First-principles data

| Crystal | Symmetry | Case | Theory | Remark | Result | expt. |
|---|---|---|---|---|---|---|
| Co3Cu2 | Cm | Pt substituting for Cu (next to 10 Co and 2 Cu), 1 in 12 | PBEsol | - | density of states within about 0.4 eV of the Fermi level 1.013 states/eV per atom; spin polarisation near the Fermi level -61.75 %; net spin moment of the cell 28.89 μB; largest spin moment on one atom 1.665 μB | - |
| GeNi5S2 | I4/mmm | substitutional O on the S site (O_S), substituted fraction x = 1/8 | r2SCAN+rVV10 | doubtful: the cells may be in different spin or electronic states, so their differences needn't come from the stated change | density of states within about 0.4 eV of the Fermi level 0.502 states/eV per atom; net spin moment of the cell 5.717 μB | - |
| YRhBi2 | P4/nmm | (100) surface, 9.0 Å film | BEEF-vdW | - | work function 4.01 eV | - |
| CaCu2O3 | Pmmn | Zr substituting for Ca, 1 in 8 | LDA | doubtful: it includes the strain energy of another functional's geometry | substitution energy -2.06 eV | - |
| Fe2Ni3Pt3 | F222 | neutral Pt vacancy defect (Vac_Pt) (next to 4 Fe, 6 Ni and 2 Pt), 32-atom cell, chemical potentials of the pure elements | r2SCAN+rVV10 | - | formation energy 2.28 eV | - |
| AuLaS2 | Pmma | (001) surface plane, film thickness 5.8 Å | r2SCAN+rVV10+SOC | doubtful: it includes the strain energy of another functional's geometry | surface energy 0.43 J/m2 | - |
| Mo4Se10W | Cm | - | LDA | doubtful: it includes the strain energy of another functional's geometry | formation energy -0.65 eV/atom | - |
| thortveitite-type calcium pyroarsenate | - | substitutional S on the O site (S_O) (site 1 of 3), substituted fraction x = 1/21 | r2SCANh | doubtful: the cell's symmetry or starting geometry may have kept it from a lower structure | calculated widest gap near the Fermi level 3.597 eV; calculated gap between filled and empty levels 3.597 eV | - |
| Ge2InN8Y3Zn2 | C2 | - | TPSSh | - | calculated band gap 1.73 eV | - |
| Co2Ni4Pd | R-3m | - | PBEsol | - | density of states within about 0.2 eV of the Fermi level 1.290 states/eV per atom; spin polarisation near the Fermi level -73.58 %; shear modulus (Hill average) 107.9 GPa; Young's modulus (Hill average) 279.1 GPa; elastic constant C11 400.5 GPa; elastic constant C12 157.2 GPa | - |
| AuCd-type IrMo | - | - | r²SCAN | - | calculated band gap 0.00 eV | band gap 0 eV (a metal, no gap) |
| copper(II) tantalate | Imm2 | (100) surface plane, film thickness 11.3 Å | r²SCAN | - | surface energy 1.10 J/m2 | - |
| BBi2Sc4 | I4/mmm | - | SevenNet-l3i5 (machine-learned potential) | - | bulk modulus 61 GPa | - |
| Cl6CsV | F-43m | (110) surface plane, film thickness 14.2 Å | BEEF-vdW | - | ionization energy 7.41 eV | - |
| Pd3Ge | I4/mcm | neutral Pd vacancy (12-fold site), 32-atom cell | PBEsol | - | density of states within about 0.4 eV of the Fermi level 0.350 states/eV per atom | - |
| Ga2Te5 | I4/m | (101) surface, 5.1 Å film | HSE06 | - | surface energy 0.10 J/m2 | - |